Simulation summary

According to DFT-LDA, a thin (100)-oriented layer of Co₅Cr (parent-cubic {110} orientation, thickness of about 7 Å, with replacement of the outermost cobalt by rhodium) (remark: doubtful) has an electronic density of states near the Fermi level (within about 0.2 eV) of 1.581 states/eV per atom, a spin polarisation near the Fermi level of -15.40 % and a highest spin moment of any atom of 1.101 μB.
According to r2SCAN meta-GGA, the (100) surface of SrRhZn (P4/nmm) (4.5 Å film) (remark: doubtful) has an electronic density of states near the Fermi level (within about 0.2 eV) of 0.586 states/eV per atom.
According to r2SCAN meta-GGA, a Pd-on-Cu substitution (site 1 of 2) in InCu₆Ag (#187) (site fraction 1/18) (remark: doubtful) has a substitution energy E_sub of -0.58 eV.
At the HISS level, AlPd₂Pt (#69) shows an electronic density of states near the Fermi level (within about 0.4 eV) of 0.359 states/eV per atom.
At the r2SCAN+D3(BJ) level, neutral H at an interstitial site in sodium orthotitanate (#2) (36-atom supercell, referenced to the pure elements) shows a formation enthalpy of 1.98 eV.
According to DFT-LDA, a neutral Sn vacancy in LaAg2Sn2 (I4/mmm) (25-atom cell, from the pure elements) (remark: doubtful: it includes the strain energy of another functional's geometry) has a formation enthalpy of 1.82 eV.
At the r2SCAN meta-GGA level, an In-on-Mg substitution (site 3 of 3) in SnPd₄Mg₅ (#123) (site fraction 1/20) shows a substitution energy E_sub of 0.50 eV.
According to DFT (PBEsol), the (110) facet of ordered Hg₀.₅Zn₀.₅O (#122) (slab thickness = 5.3 Å) has a calculated band gap Eg of 1.47 eV.
According to optPBE-vdW, an In-on-Sn substitution in SnFrTe₃ (#2) (site fraction 1/6) (remark: doubtful: it includes the strain energy of another functional's geometry) has a substitution energy E_sub of 0.09 eV.
According to DFT (PBEsol), a neutral La-on-Rh antisite in Cu₄Rh₂La (#139) (28-atom supercell, referenced to the pure elements) has a formation enthalpy of 0.78 eV.
According to HSE06 hybrid DFT, a neutral H interstitial in InGaN2 (Pc) (32-atom cell, from the pure elements) (remark: doubtful: it includes the strain energy of another functional's geometry) has a formation enthalpy of 1.79 eV.
According to r2SCAN meta-GGA, PtCo₂W (#119) has a lattice parameter a of 3.708 Å, a unit cell dimension c of 7.576 Å, a density ρ of 15.84 g/cm³, an average nearest-neighbour interatomic distance of 2.622 Å and a shortest interatomic distance d_min of 2.622 Å.
According to DFT (PBEsol), a Sb-on-Se substitution (next to 1 Si and 1 Sn) in SnGe₂SiSe₈ (#3) (site fraction 1/16) (remark: doubtful: the moment doesn't fit the electron count, so bands are partly filled on this k-mesh) has a total spin magnetic moment of the cell of 0.889 μB and a highest spin moment of any atom of 0.224 μB.
According to r2SCAN+rVV10+SOC, Au substituting for Pd in MgPtPd2 (P4/mmm) (1 in 16) has an electronic density of states near the Fermi level (within about 0.4 eV) of 0.771 states/eV per atom.
At the HSE06 hybrid DFT level, a Sb-on-Ge substitution in SnZr₅Ge₂ (#69) (site fraction 1/8) shows an electronic density of states near the Fermi level (within about 0.4 eV) of 0.702 states/eV per atom.
At the HSE06 hybrid DFT level, the (010) facet of Ni₄Pt₃Fe (#71) (slab thickness = 3.7 Å) shows a vacuum work function of 4.83 eV.
At the HSE06 hybrid DFT level, a neutral Y vacancy in YAgHfS4 (Imma) (28-atom cell) (remark: doubtful: the moment doesn't fit the electron count, so bands are partly filled on this k-mesh) shows a calculated largest energy gap near the Fermi level of 1.253 eV, a calculated electronic gap between occupied and empty levels of 0.000 eV, a total spin magnetic moment of the cell of 2.5 μB and a highest spin moment of any atom of 0.240 μB.
At the DFT (PBEsol) level, Cd substituting for Pd in ZrPdSi (Pnma) (1 in 8) shows a substitution energy E_sub of 2.25 eV.
According to GAM, the (101̄0) facet of Ga₂Ir (#189) (slab thickness = 12.3 Å) (remark: doubtful: it includes the strain energy of another functional's geometry) has a specific surface energy of 1.46 J m-2.
At the r2SCAN+SOC level, the (10-10) surface of Zr2Si (P-62m) (12.7 Å film) shows a vacuum work function of 3.62 eV.
According to vdW-DF2, Hf2VPt (P4/mmm) (remark: doubtful: it includes the strain energy of another functional's geometry) has a formation enthalpy of -0.48 eV/atom.
According to r2SCAN+rVV10, a two-dimensional (2D) nanosheet of vanadia (#14) (2-layer) has an electron affinity (EA) of 6.38 eV. Measurements on V2O5 (Pmmn) find an electron affinity of 6.46 eV.
According to HSEsol, the (010) facet of Cd₃MgSSe₃ (#8) (slab thickness = 10.6 Å) (remark: doubtful: it includes the strain energy of another functional's geometry) has a specific surface energy of 0.38 J m-2.
At the PET-MAD-S 1.6 (machine-learned potential) level, AgCuMgI₄ (#82) shows an atomic volume of 35.1 Å^3/atom.
According to N12-SX, the (010) facet of Al₃InP₂As₂ (#8) (slab thickness = 10.0 Å) has an ionization potential of 5.77 eV.
At the DFT (PBEsol) level, Au substituting for Co in NpCo2 (Fd-3m) (1 in 16) (remark: doubtful) shows a spin polarisation near the Fermi level of 51.66 % and a total spin magnetic moment of the cell of 17.33 μB.
According to OFR2, In₃AlRu₄La₂B₂ (#107) has an electronic density of states near the Fermi level (within about 0.4 eV) of 0.410 states/eV per atom.
According to DFT (PBEsol), I substituting for Te in PdTe2 (P-3m1) (8.33% I) has an electronic density of states near the Fermi level (within about 0.4 eV) of 0.490 states/eV per atom.
At the r2SCAN meta-GGA level, YbCu2Si2 (I4/mmm) shows an atomic volume of 15.5 Å^3/atom.
At the LDA (VWN) level, Co₂RuTa (#139) shows an electronic density of states near the Fermi level (within about 0.2 eV) of 0.831 states/eV per atom and an average electron speed at the Fermi level of 3.024 10⁵ m/s.
According to r2SCAN meta-GGA, an As-on-Se substitution (next to 2 Ti and 1 Zr) in a sheet of Ti₂ZrHfSe₈ (site fraction 1/32) has a vacuum work function of 5.87 eV.
At the r2SCAN+rVV10 level, the (112̄0) facet of Sn₄CuAu₂Co (#156) (slab thickness = 6.2 Å) shows a vacuum work function of 4.48 eV.